Simulation summary

formula  space group  system  method  remark  result
α-PbO2-type GeO2  Pbcn  point defect Li(Ge), 1 in 8  LDA+U  -  M_tot per cell 3 Bohr magnetons; highest spin magnetic moment among all atomic sites 0.298 Bohr magnetons
HBiSe2O6  Cmc21  Ge substituting for Bi, 1 in 4  r2SCAN+D3(BJ)  doubtful  M_tot per cell 1 Bohr magnetons
CrCuS2  R3m  neutral point defect Cr(Cu), 28-atom cell  DFT (r2SCAN)  -  M_tot per cell 24.02 Bohr magnetons; highest spin magnetic moment among all atomic sites 3.244 Bohr magnetons
Cs3BP2  C2/c  point defect Sn(P), 1 in 8  DFT (PBEsol)  -  M_tot per cell 1 Bohr magnetons; highest spin magnetic moment among all atomic sites 0.241 Bohr magnetons
WO3  P4/nmm  point defect La(W), 1 in 8  optB86b-vdW  -  M_tot per cell 2.993 Bohr magnetons; highest spin magnetic moment among all atomic sites 0.800 Bohr magnetons
ordered AlP0.125As0.375Sb0.5  Pm  neutral point defect V(Al) (site 5 of 8), 32-atom cell  PBEsol+D3(BJ)  doubtful  M_tot per cell 1.006 Bohr magnetons
LiAgAl2Se4  I-4  neutral Al vacancy (site 2 of 2), 32-atom cell  DFT (r2SCAN)  -  M_tot per cell 3 Bohr magnetons; highest spin magnetic moment among all atomic sites 0.330 Bohr magnetons
Sn2TiS2Se4  P-3m1  point defect P(Se) (next to 3 Ti), 1 in 16  DFT (LDA)  doubtful: the moment doesn't fit the electron count, so bands are partly filled on this k-mesh  M_tot per cell 0.548 Bohr magnetons; highest spin magnetic moment among all atomic sites 0.054 Bohr magnetons
TaInMn2O6  R3  point defect Pb(In), 1 in 4  DFT (r2SCAN)  -  M_tot per cell 1 Bohr magnetons; highest spin magnetic moment among all atomic sites 4.338 Bohr magnetons
SnV3O8  P1  point defect Ga(V) (site 3 of 3), 1 in 9  SOGGA  -  M_tot per cell 7.001 Bohr magnetons; highest spin magnetic moment among all atomic sites 1.123 Bohr magnetons
2H-SnS2  P-3m1  W substituting for Sn, 1 in 9  rVV10  doubtful: the moment doesn't fit the electron count, so bands are partly filled on this k-mesh  M_tot per cell 1.333 Bohr magnetons; highest spin magnetic moment among all atomic sites 0.572 Bohr magnetons
In3AsS3  P1  point defect Sn(As), 1 in 4  vdW-DF-cx  doubtful  M_tot per cell 0.003 Bohr magnetons; highest spin magnetic moment among all atomic sites 0.001 Bohr magnetons
scheelite-type ZrGeO4  -  point defect Re(Ge), 1 in 8  r2SCAN+D3(BJ)  -  M_tot per cell 1 Bohr magnetons; highest spin magnetic moment among all atomic sites 0.503 Bohr magnetons
chalcopyrite MgSiAs2  -  point defect Cr(Si), 1 in 16  DFT (r2SCAN)  -  M_tot per cell 2 Bohr magnetons; highest spin magnetic moment among all atomic sites 2.497 Bohr magnetons
ordered Ga0.625Al0.375P0.625As0.375  Pm  neutral point defect Ga(As) (site 1 of 3), 32-atom cell  DFT (r2SCAN)  doubtful: the moment doesn't fit the electron count, so bands are partly filled on this k-mesh  M_tot per cell 0.511 Bohr magnetons; highest spin magnetic moment among all atomic sites 0.068 Bohr magnetons
ZnCo3Sc4  P4/mmm  point defect Ag(Zn), 1 in 4  SOGGA  doubtful  M_tot per cell 2.844 Bohr magnetons
Cr4NiCoS8  I-4m2  neutral point defect H(i), 28-atom cell  hybrid DFT (HSE06)  doubtful  M_tot per cell 15 Bohr magnetons; highest spin magnetic moment among all atomic sites 2.932 Bohr magnetons
K3TaNb2O9  Pm  N substituting for O (site 3 of 9), 1 in 18  DFT (LDA)  -  M_tot per cell 1 Bohr magnetons; highest spin magnetic moment among all atomic sites 0.629 Bohr magnetons
Pb3O4  Pbam  point defect B(O) (4-fold site), 1 in 16  hybrid DFT (HSE06)  -  M_tot per cell 1 Bohr magnetons; highest spin magnetic moment among all atomic sites 0.393 Bohr magnetons
KF  Pm-3m  S substituting for F, 1 in 16  WC  -  M_tot per cell 1 Bohr magnetons; highest spin magnetic moment among all atomic sites 0.694 Bohr magnetons
TiVO4  Pmc21  Fe substituting for V, 1 in 4  DFT (r2SCAN)  -  M_tot per cell 6.976 Bohr magnetons; highest spin magnetic moment among all atomic sites 3.872 Bohr magnetons
ZnSe  -  point defect Sn(Se), 1 in 16  DFT (PBEsol)  -  M_tot per cell 2 Bohr magnetons; highest spin magnetic moment among all atomic sites 0.357 Bohr magnetons
beta-GaN  -  point defect Ag(Ga), 1 in 16  r2SCAN+D3(BJ)  -  M_tot per cell 2 Bohr magnetons; highest spin magnetic moment among all atomic sites 0.364 Bohr magnetons
MgZn7SSe7  Cm  Cu substituting for Zn (site 5 of 5), 14.3% Cu  DFT (r2SCAN)  doubtful  M_tot per cell 0.452 Bohr magnetons; highest spin magnetic moment among all atomic sites 0.167 Bohr magnetons
Sn2Si5CGe6  P1  neutral Cu interstitial, 28-atom cell  DFT (LDA)  doubtful: the moment doesn't fit the electron count, so bands are partly filled on this k-mesh  M_tot per cell 0.523 Bohr magnetons; highest spin magnetic moment among all atomic sites 0.066 Bohr magnetons
Ba2SrNBi  P2/m  point defect Ge(Bi), 1 in 6  DFT (LDA)  doubtful  M_tot per cell 0.001 Bohr magnetons; highest spin magnetic moment among all atomic sites 0.000 Bohr magnetons
monoclinic AlNbO4  C2/m  Ru substituting for Nb, 1 in 6  DFT (r2SCAN)  -  M_tot per cell 3 Bohr magnetons; highest spin magnetic moment among all atomic sites 1.522 Bohr magnetons
Sn4ZrS6Se4  P3m1  point defect N(S) (site 4 of 6), 1 in 18  N12  -  M_tot per cell 0.992 Bohr magnetons; highest spin magnetic moment among all atomic sites 0.656 Bohr magnetons
CdCsCl2Br  P4/mmm  point defect Se(Cl), 1 in 12  DFT (PBEsol)  -  M_tot per cell 1 Bohr magnetons; highest spin magnetic moment among all atomic sites 0.568 Bohr magnetons
MoCs2Cl4I2  I4/mmm  neutral point defect V(Cl), 36-atom cell  hybrid DFT (HSE06)  -  M_tot per cell 9 Bohr magnetons; highest spin magnetic moment among all atomic sites 1.940 Bohr magnetons
Ba2LaRuO6  R-3  neutral Co interstitial, 30-atom cell  BEEF-vdW  not the ground state  M_tot per cell 8 Bohr magnetons; highest spin magnetic moment among all atomic sites 1.783 Bohr magnetons
SiGe2N4  P2_1/m  point defect Ga(Ge) (site 2 of 2), 1 in 8  TPSS  doubtful  M_tot per cell 0.293 Bohr magnetons; highest spin magnetic moment among all atomic sites 0.186 Bohr magnetons